We ran r2SCAN+rVV10 on the etch step (*Ge)3GeBr + HBr(g) → (*Ge)2GeBr2 + *GeH (HBr breaking the Ge-Ge back bond) on Br-terminated Ge(111) (one Br per surface Ge atom) (1.25 nm² cell) and found that its newly formed Ge–Br bond distance in the product state is 2.29 Å and its newly formed Ge–H bond distance in the product state is 1.55 Å.